Simulation summary

elemental silicon, substitutional Au impurity next to a substitutional Al impurity, charge +1, spin 1/2, about Cs symmetry, nucleus: Si with 4 Si at 2.35 to 2.36 Å, 3.77 Å from the atom with the most spin
functional: HSE
remark: the isotropic part lacks core polarization
isotropic hyperfine interaction with the ²⁹Si nucleus: -9.31 MHz
²⁹Si anisotropic hyperfine parameter b (with A∥ = a + 2b): -3.26 MHz

beta-trisilicon tetranitride, Mn incorporated on the Si sublattice, charge +1, spin 1, about Cs symmetry, nucleus: Si with 4 N at 1.72 to 1.77 Å, 3.11 Å from the atom with the most spin, mean of 2 alike
functional: r²SCAN on HSE06 geometries
remark: the isotropic part lacks core polarization
isotropic hyperfine interaction with the ²⁹Si nucleus: -6.92 MHz
²⁹Si anisotropic hyperfine parameter b (with A∥ = a + 2b): -1.03 MHz